DFT results

LDA gives ditantalum silicide (space group I4/mcm) (under 8 GPa pressure) an electronic DOS in a window of about ±0.2 eV centered on the Fermi energy of 0.546 states/eV per atom.
PBEsol gives AsBIn₂P₂ (space group I4̄m2) an electronic DOS in a window of about ±0.2 eV centered on the Fermi energy of 0.076 states/eV per atom, an isotropic shear modulus μ (Hill approximation) of 32.32 GPa, an aggregate Young's modulus Y (VRH) of 85.43 GPa, an elastic constant C11 of 119.2 GPa, an elastic constant C12 of 49.72 GPa and an elastic constant C13 of 61.54 GPa.
PBEsol gives Cu₂TaTi (space group P6̄m2) an average volume per atom of 14.5 Å³/atom.
PBEsol predicts that AlIn₂N₃ (space group P3m1) (in the Ga₂AlN₃ lattice) has a nearest-neighbor distance averaged over all atoms of 1.881 Å and an average nearest-neighbor distance at the 4-coordinate In site of 1.986 Å.
revTPSS predicts that 3C-silicon carbide (space group F4̄3m) (biaxially strained by -1.2% in the (001) plane) has a strain energy per atom of 4.143 meV/atom and a direction-averaged in-plane stress σip (positive for tension) of -5.356 GPa.
r2SCAN predicts that CuPZn (space group F4̄3m) has an average volume per atom of 14.9 Å³/atom.
PET-OMat-S (machine-learned potential) predicts that half-Heusler TiNiGe (space group F-43m) (at 3 GPa) has an average volume per atom of 14.8 Å³/atom.
HSE06@PBE predicts that AsB₃PSb (space group Imm2) has a theoretical minimum vertical band gap of 1.181 eV.